Compound, Space group, Case, Method, Remark, Static dielectric constant κ
Ag3PS4, Pmn21, -, GGA-PBEsol, doubtful, 10
MgCd3SeTe3, Pmm2, "+2% uniaxial strain along [010], other dimensions held", GGA-PBEsol, doubtful, 11
IGZO, "R3m, rhombohedral", -0.75% uniaxial strain along [1-100], GGA-PBEsol, doubtful, 11
MgSrBaP2, "Cmc2_1, orthorhombic", -, GGA-PBEsol, doubtful, 16